DFT results

## Hg3Te4Zn (space group P-43m, cubic)
MACE-MPA-0 (machine-learned potential) results
Debye temperature derived from elastic moduli: 149.0 K

## Cr4FeN2Ru3 (space group I4/mmm, tetragonal)
MACE-MPA-0 (machine-learned potential) results
Debye temperature derived from elastic moduli: 560.4 K

## Ag2BrCl (space group P4/mmm)
GFN1-xTB (tight binding) results
Debye temperature derived from elastic moduli: 144.6 K

## GeN2OSi (space group P21, monoclinic)
DFT (PBEsol) results
Debye temperature derived from elastic moduli: 625.7 K

## GePb2Se4Sn (space group P4/mmm, tetragonal)
DFT (PBEsol) results
Debye temperature derived from elastic moduli: 237.9 K

## AlGaInO6Sc (space group R3, rhombohedral)
SevenNet-0 (machine-learned potential) results
Debye temperature derived from elastic moduli: 522.5 K

## SSeSi (space group I212121, orthorhombic)
DFT (PBE) results
Debye temperature derived from elastic moduli: 261.2 K

## HfO4V (space group Pmc21, orthorhombic)
PET-OMat-S (machine-learned potential) results
Debye temperature derived from elastic moduli: 296.6 K